K2SeS2 in Cmc21 / DFT (PBEsol) (remark: doubtful) / static permittivity 9.5
wurtzite AlSb, (10-10) surface, 15.2 Å thick / DFT (PBE) / surface energy 0.47 J/m2
LaCu2 in P6/mmm, (10-11) surface, 10.5 Å film / DFT (PBEsol) / surface energy 0.99 J/m2
Si2CGe in R3m, (11-20) surface, 10.0 Å thick / DFT (PBE) / work function 4.45 eV
TaNbO5 in Pm, under +2.4% of biaxial strain in the (001) plane (on the ordered crystal's own axes) / DFT (PBEsol) / lattice constant a 3.931 Å / lattice constant b 3.945 Å / lattice constant c 6.707 Å
SrCaCu3O5 in Imm2 / DFT (PBEsol) (remark: doubtful: the cell and its end members may not have kept one structure) / energy of mixing from Sr2Cu3O5 and Ca2Cu3O5 in the Immm structure 9.358 meV/atom
Zr3Te2S in R32 / DFT (r2SCAN) / volume 22.2 Å³/atom
TiMoSe2Te2 in P3m1, Br substituting for Te (next to 3 Ti), 1 in 8 / rev-vdW-DF2 / lattice constant a 3.480 Å / lattice constant c 13.39 Å / mean distance from the doped site to its 3 nearest neighbours 2.655 Å / change in volume per atom -0.756 %